First-principles data

orthorhombic Bi3GaO6 in Cmc21 | an optimally tuned hybrid (PBE-based, with a spin-orbit correction) | offset of the lowest direct gap above the band gap, calculated with the optimally tuned hybrid 0.13 eV
tetragonal Zn3BeTe4 in I-42m, neutral missing tellurium atom, Te-rich | r²SCAN+rVV10 | E_form 3.5 eV